Simulation summary

1. Sc2BC2 (I4/mmm): DFT-r2SCAN average volume per atom 11.8 A^3/atom
2. LiHfS2 (P6_3/mmc, #194): rev-vdW-DF2 average volume per atom 17.0 A^3/atom
3. K2CdTiSe4 (I-42m, #121): r2SCANh average volume per atom 27.8 A^3/atom
4. CdGaPS (R3m, #160): r2SCANh average volume per atom 22.4 A^3/atom
5. Na2YInSe4 (P2/c, #13): DFT-r2SCAN average volume per atom 24.8 A^3/atom
6. LiCuO2 (Fd-3m, #227): r2SCAN+U average volume per atom 8.5 A^3/atom
7. Po2Te3 (P3_121, #152): DFT-PBEsol average volume per atom 33.7 A^3/atom
8. NaAg5Si3O9 (P2_12_12_1, #19): DFT-r2SCAN average volume per atom 13.6 A^3/atom
9. RbTlSe (R3m, #160): r2SCAN+rVV10 average volume per atom 36.2 A^3/atom
10. ZnIn2As2I2 (Pmn2_1, #31): r2SCAN+rVV10 average volume per atom 31.8 A^3/atom
11. K2BiNbO6 (Fm-3m, #225): DFT-HSE06 average volume per atom 13.4 A^3/atom
12. BiNb3SbTe5 (Fmm2): r2SCAN+rVV10 average volume per atom 24.3 A^3/atom